1. tetragonal Ba$_3$O(CO$_4$) (I4/mcm, #140): r2SCAN net magnetization 0.00 μB per atom
2. orthorhombic Na$_3$AlP$_2$ (Ibam, #72): r²SCANh net magnetization 0.00 μB per atom
3. trigonal LiCaCo(OH)$_6$ (P$\bar{3}$1c, #163): r²SCAN+rVV10 net magnetization 0.00 μB per atom
4. CsMoF4 (P4/mmm): r2SCAN net magnetization 0.00 μB per atom
5. trigonal MnCrSbO$_6$ (P312, #149): r2SCAN net magnetization 0.00 μB per atom
6. YbCuSi (P63/mmc): r2SCAN net magnetization 0.00 μB per atom
7. orthorhombic CuF$_2$ (Pbca, #61): r²SCAN+D4 net magnetization 0.00 μB per atom
8. tetragonal CuSO$_4$ (P4/n, #85): r2SCAN net magnetization 0.00 μB per atom
9. orthorhombic MnNi$_4$P (Cmcm, #63): r2SCAN net magnetization 0.79 μB per atom
10. h-YFeO$_3$ (P6$_3$cm, #185): r²SCAN+U (remark: the magnetic order is undecided) net magnetization 0.00 μB per atom
11. monoclinic SrAlTaO$_5$ (C2/c, #15): r2SCAN net magnetization 0.00 μB per atom
12. cubic MnPtGa (F$\bar{4}$3m, #216): r2SCAN net magnetization 0.00 μB per atom; vs experiment: saturation moment per atom = 1.06 μB (C1_b half-Heusler)